Calculated properties

Compound  Case  Method  Remark  Result
the aqueous oxidation of the Ge-Ge bond of Ge(OH)2-Ge on an edge of a ten-atom cage cut from germanium and capped with H, as on a (100) face (a cluster model of germanium) by peracetic acid  3 further explicit waters, etchant at 1 mol/L, multistep oxidation  ωB97M-V/C-PCM//B3LYP-D4  this method missed its lab check; B3LYP-D4 and ωB97M-V disagree, so the saddle may be misplaced; probably too high, as this functional overestimates saddles with a long O-O bond; ωB97M-V's barriers for Ge and SiGe are far above those from measured etch rates  Gibbs energy of activation at 25 °C taken as the largest increase from the reactants or any preceding minimum 114.0 kJ mol⁻¹; decadic logarithm of the Eyring–Polanyi rate per bond in s⁻¹ at 25 °C with etchant at 1 mol dm⁻³ -7.2
SiF3-NHSiH3 + H3O⁺ acid hydrolysis reaction in water (Si–N cleavage, silicon nitride cluster model)  with 6 extra explicit water molecules and 1 M etchant, via an associative route  LC-ωPBE-D3(BJ)/SMD//B3LYP-D4  this method missed its lab check; the change with temperature is unreliable; ωB97M-V's Si-N barriers are far below those from measured etch rates  decadic logarithm of the Eyring–Polanyi rate per bond in s⁻¹ at 80 °C with etchant at 1 mol dm⁻³ 5.5; decadic logarithm of the Eyring–Polanyi rate per bond in s⁻¹ at 160 °C with etchant at 1 mol dm⁻³ 5.1
In interstitial near the interface of noncrystalline SiO2 on noncrystalline InGaZnO4 (model 2)  d = 0.6 Å from interface 1 into a-SiO2, bonding: 6 O (q = +3), 6 O (q = +1)  r2SCAN meta-GGA  one site in one model; includes a wider rearrangement of the stack; not converged with the cell's size; the same calculation in HSE06 missed its lab check  disproportionation energy U_eff for 2 D^q → D^(q+1) + D^(q−1), q = +2 -1.26 eV
amorphous mixed oxide of indium, gallium and zinc in the atomic proportions 5:1:6  O atom (bonded to 2 In and 2 Zn; 3.53 Å from the defect) at an O vacancy holding two H (charge +2; as one H on metal and a hydroxyl; the missing O was bonded to 4 Zn; nearest metals Zn at 1.9 Å, Zn at 1.9 Å, Zn at 2.0 Å, Zn at 2.0 Å and Ga at 3.6 Å)  r2SCAN meta-GGA  not checked against measurements; a learned potential made the glass; without the cell's charged background, about 0.2 eV higher per unit of positive charge; with the core hole its sign may differ  initial-state O 1s core-level binding energy shift relative to the O average in the defect-free film 0.17 eV; O 1s BE shift (initial state only, same atom, defective minus pristine) 0.32 eV